We ran optB88-vdW//r²SCAN+rVV10 on the reaction Mo(cht)(CO)3 → Mo(cht)(CO)2* + CO* (Mo(cht)(CO)3 = tricarbonyl(cycloheptatriene)molybdenum) on clean (110) facet of Mo (cell footprint 1.12 nm²) (remark: r2SCAN+rVV10 missed its lab check on barriers; a higher saddle may lie on the way; the adsorbed molecule has a nearly broken bond) and found that its activation barrier relative to the adsorbed state is 0.30 eV. We ran HSE06 on r²SCAN geometries on a Zn atom (bonded to 5 O; 3.88 Å from the defect) at interstitial H (charge -1; as H on metal; nearest metals Ga at 1.5 Å, Zn at 2.5 Å, In at 2.6 Å, Zn at 2.9 Å and In at 3.3 Å) in amorphous InGaZnO4 (cooled at 270 K/ps) (remark: such values missed their lab check; a learned potential made the glass; usually not the lowest form at this charge) and found that its ⁶⁷Zn NQCC (C_Q) is 29.1 MHz. When a free-standing (111) film of 5 cation layers cut from polar orthorhombic (Pca21) ZrO2 (polar axis c, with 1 H2O taken up on each face per 46 Å² cell) is calculated with r²SCAN+rVV10 (remark: not checked against measurements; it may have no barrier to the lower form; only metastable), the mean d(M–O_2c) at the P⁺ surface is 2.06 angstrom, the mean Bader partial charge on oxygen atoms bridging 2 cations at the face toward which the polarization points is -1.31 e, the mean d(M–O_3c) at the P⁺ surface is 2.14 angstrom, the mean Bader partial charge on oxygen atoms bridging 3 cations at the face toward which the polarization points is -1.33 e, the mean d(M–O_4c) at the P⁺ surface is 2.19 angstrom and the mean Bader partial charge on oxygen atoms bridging 4 cations at the face toward which the polarization points is -1.35 e. When the gas-phase reaction GeMe3Et → GeMe2Et + Me is calculated with PBE0-D3(BJ), the enthalpy of bond dissociation at 298 K is 328.0 kJ/mol and the ΔS of reaction at T = 298 K and p = 1 bar is 168 J/(mol K). When the first intermediate in the aqueous cleavage of the Si-O bond of Si(OSiH3)F2-OSiH3 (a cluster model of SiO2) by water (helped by H3PO4) (3 further explicit waters, etchant at 1 mol/L, associative path; at this point: adduct) is calculated with ωB97M-V/SMD//B3LYP-D4, the Wiberg bond order between the central Si and the leaving O is 0.68, the q_IAO(central Si) is 1.97 e and the IAO charge on the leaving O is -1.00 e. When the Ir(C2H5)Cl2 adsorbate on Ir(111) is calculated with rev-vdW-DF2 (remark: some starts fell apart, so it may be short-lived), the shortest iridium-iridium bond from adsorbate to surface is 2.55 angstrom, the shortest Cl-Ir distance (adsorbate Cl, surface Ir) is 2.37 angstrom, the Ir–C bond distance in the adsorbate is 2.09 angstrom, the r(C–C) within the adsorbate is 1.52 angstrom and the longest iridium-chlorine bond length in the adsorbate is 2.35 angstrom. We ran DD-r²SCAN + one-dimensional multiphonon theory with HSE06 coupling on the F_i–H_i complex in monoclinic HfO2 (M_tot = 1 μ_B at q = -1, M_tot = 0 μ_B at q = -2, metastable state at q = -1) (remark: one charge is never the lowest (negative U); the pair isn't bound at some charges; depends on where the coupling is taken; such values missed their lab check badly, and real capture can be far faster) and found that its σn(T = 300 K) for direct multiphonon capture of an electron at a defect of charge -1 is 1.5e-20 cm². When the gas-phase dissociative ionization e⁻ + Ir(MeCp)(CO) → Ir(CO) + MeCp⁺ + 2 e⁻ is calculated with B2GP-PLYP-D3(BJ)//ωB97X-D3(BJ) (remark: not checked against measurements; a ground state's spin is unsure), the thermodynamic energy threshold E_thr at 0 K is 11.15 eV. We ran LDA on Mg- and W-codoped o-Hf0.5Zr0.5O2 (Pca2₁), Mg at 3.12% and W at 3.12% of the cation sublattice (fully relaxed Hf15Zr15MgWO64 supercell, one special quasi-random structure) (remark: not checked against measurements) and found that its a-axis lattice constant is 5.190 angstrom, its b-axis lattice parameter is 4.988 angstrom and its lattice constant c is 5.009 angstrom. When SiCl3I adsorbed on δ-Ni2Si(100) (b < a < c setting) with Ni termination is calculated with rev-vdW-DF2 (remark: this method missed its lab check), the binding energy to the surface (negative if bound) is -1.31 eV and the E_f (vs. HCl(g), SiH4(g), HI(g), H2(g)) is -4.31 eV. When an isolated Zn⁰–La⁰ atom pair (pair energy minus the sum of the isolated-atom energies, lowest state found) is calculated with scalar-relativistic MP2 (remark: not checked against measurements), the pair interaction energy at an interatomic distance of 0.4 Å is 4697.3 eV, the pair interaction energy at an interatomic distance of 0.45 Å is 3287.1 eV, the pair interaction energy at an interatomic distance of 0.5 Å is 2363.3 eV, the pair interaction energy at an interatomic distance of 0.6 Å is 1317.2 eV, the pair interaction energy at an interatomic distance of 0.7 Å is 775.3 eV and the pair interaction energy at an interatomic distance of 0.8 Å is 461.0 eV. When a threefold-coordinated Si with two O and one Si neighbours and an unpaired dangling bond, near the SiO2/Si(111) interface (1.4 Å into the amorphous SiO2 from interface 1, total charge 0, reaction: Si• + NH3 → Si-NH2 + H) is calculated with LC-ωPBE (remark: one path at one site in one model; the released atom ends up bonded, not free; an end point may not be fully relaxed; more than one step, with one saddle converged; the path dips below its end; not checked against measurements), the reverse barrier is 1.07 eV. We ran r²SCAN+rVV10 on bis(ethylcyclopentadienyl)ruthenium adsorbed on AlN(0001) with θ(NH2) = 0.75 and θ(NH3) = 0.25 per top-layer Al atom (cell footprint 1.00 nm²) (remark: crowded by its periodic images; the polar slab has an unscreened field) and found that its dipole moment change per cell upon adsorption (positive end outward = positive) is -0.09 e Å, its zero-point energy correction to the adsorption energy is 0.01 eV and its harmonic adsorption entropy at 250 °C and 1 bar is -180 J/(mol K). We ran binary-encounter-Bethe (BEB) theory on Hartree-Fock orbitals with an ωB97M-V threshold on gaseous CH2FI (name: fluoroiodomethane) (remark: not checked against measurements) and found that its Maxwell-averaged electron ionisation rate coefficient ⟨σv⟩ at Te = 2 eV is 3.5e-16 m³/s, its Maxwell-averaged electron ionisation rate coefficient ⟨σv⟩ at Te = 3 eV is 2.5e-15 m³/s, its Maxwell-averaged electron ionisation rate coefficient ⟨σv⟩ at Te = 5 eV is 1.4e-14 m³/s and its Maxwell-averaged electron ionisation rate coefficient ⟨σv⟩ at Te = 10 eV is 6.6e-14 m³/s. We ran rev-vdW-DF2//r²SCAN+rVV10 on butylsilane adsorbed on clean (100) surface of TiN (cell footprint 1.16 nm²) (remark: not checked against measurements) and found that its molecular adsorption energy (negative if bound) is -0.92 eV. We ran HSE06-D3//r²SCAN+rVV10 on β-Si3N4(0001) with 6.0 NH2 and 6.0 NH per nm² and atomic S adsorbed (coverage 0.67 per nm², reacted: NSH2 (with NH2 from the surface, on Si)) (remark: not checked against measurements; other products may be lower) and found that its energy of reactive adsorption from the gas phase, negative for exothermic adsorption is -2.16 eV.